Computed values

According to r2SCAN meta-GGA, O at a vacancy trap on the Si sublattice of Ti5Si3 [P63/mcm] (O coordinated by 3 Ti) (remark: not checked against measurements; a site further from the vacancy may bind it more) has a vacancy trapping energy of interstitial oxygen neglecting zero-point energy (positive when trapping is favorable) of -0.75 eV and an interstitial O–vacancy binding energy including zero-point energy (positive = attractive) of -0.74 eV.

At the r2SCAN meta-GGA level, O at a vacancy trap on the Ti sublattice of TiAlN2 [I41/amd] (O next to 1 N and 1 Al, one Al atom moved from its own site to a site of Ti, host N displaced off the lattice sites) (remark: not checked against measurements; a site further from the vacancy may bind it more; the lone vacancy reconstructs, with one Al atom moved from its own site to a site of Ti) shows a vacancy trapping energy of interstitial oxygen neglecting zero-point energy (positive when trapping is favorable) of -0.07 eV and an interstitial O–vacancy binding energy including zero-point energy (positive = attractive) of -0.08 eV.

At the r2SCAN+rVV10 on rescaled r2SCAN geometries level, O at a vacancy trap on the Al sublattice of CoAl [Pm-3m] (O coordinated by 1 Co and 4 Al, one Co atom displaced from its own site onto the Al sublattice) (remark: not checked against measurements; run without spin, though r2SCAN would give the crystal moments; run without spin, though it lies lower with spin) shows a vacancy trapping energy of interstitial oxygen neglecting zero-point energy (positive when trapping is favorable) of 1.96 eV and an O–vacancy binding energy (relative to interstitial O, positive for attraction, with r2SCAN ZPE correction) of 1.96 eV.

According to r2SCAN+rVV10 on rescaled r2SCAN geometries, O at a vacancy trap on the Ru sublattice of Ru2Al3 [I4/mmm] (O coordinated by 5 Al) (remark: not checked against measurements) has a vacancy trapping energy of interstitial oxygen neglecting zero-point energy (positive when trapping is favorable) of 2.71 eV and an O–vacancy binding energy (relative to interstitial O, positive for attraction, with r2SCAN ZPE correction) of 2.74 eV.

At the r2SCAN+rVV10 on rescaled r2SCAN geometries level, O at a vacancy trap on the Al sublattice of TiAl3 [I4/mmm] (most stable of the nonequivalent Al vacancy sites, O with 2 Al and 2 Ti neighbors) (remark: not checked against measurements) shows a vacancy trapping energy of interstitial oxygen neglecting zero-point energy (positive when trapping is favorable) of 1.36 eV and an O–vacancy binding energy (relative to interstitial O, positive for attraction, with r2SCAN ZPE correction) of 1.36 eV.

According to r2SCAN+rVV10 on rescaled r2SCAN geometries, O trapped at a vacancy of Si in Ni3Si [Pm-3m] (O next to 4 Ni) (remark: not checked against measurements) has a vacancy trapping energy of interstitial oxygen neglecting zero-point energy (positive when trapping is favorable) of 1.51 eV and an O–vacancy binding energy (relative to interstitial O, positive for attraction, with r2SCAN ZPE correction) of 1.55 eV.

According to PBEsol on rescaled r2SCAN geometries, O at a vacancy trap on the Ir sublattice of IrSi [Pnma] (O adjacent to 2 Si and 1 Ir) (remark: not checked against measurements) has a vacancy trapping energy of interstitial oxygen neglecting zero-point energy (positive when trapping is favorable) of 2.28 eV and an O–vacancy binding energy (relative to interstitial O, positive for attraction, with r2SCAN ZPE correction) of 2.30 eV.

According to PBEsol on rescaled r2SCAN geometries, O at a vacancy trap on the Si sublattice of CoSi [P213] (O adjacent to 1 Si and 3 Co) (remark: not checked against measurements) has a vacancy trapping energy of interstitial oxygen neglecting zero-point energy (positive when trapping is favorable) of 2.11 eV and an O–vacancy binding energy (relative to interstitial O, positive for attraction, with r2SCAN ZPE correction) of 2.14 eV.

According to PBEsol on rescaled r2SCAN geometries, O at a vacancy trap on the N sublattice of TiN [Fm-3m] (O coordinated by 6 Ti) (remark: not checked against measurements) has a vacancy trapping energy of interstitial oxygen neglecting zero-point energy (positive when trapping is favorable) of 6.57 eV and an O–vacancy binding energy (relative to interstitial O, positive for attraction, with r2SCAN ZPE correction) of 6.63 eV.

According to PBEsol on rescaled r2SCAN geometries, O at a vacancy trap on the Pt sublattice of PtAl2 [Fm-3m] (O coordinated by 3 Al) (remark: not checked against measurements; a lower, broken-up form of the interstitial isn't counted) has a vacancy trapping energy of interstitial oxygen neglecting zero-point energy (positive when trapping is favorable) of 2.28 eV and an O–vacancy binding energy (relative to interstitial O, positive for attraction, with r2SCAN ZPE correction) of 2.29 eV.

At the r2SCAN+rVV10 on rescaled r2SCAN geometries level, O at a vacancy trap on the Ta sublattice of TaN [P-6m2] (O adjacent to 2 Ta and 4 N) (remark: not checked against measurements) shows a vacancy trapping energy of interstitial oxygen neglecting zero-point energy (positive when trapping is favorable) of 1.13 eV and an O–vacancy binding energy (relative to interstitial O, positive for attraction, with r2SCAN ZPE correction) of 1.16 eV.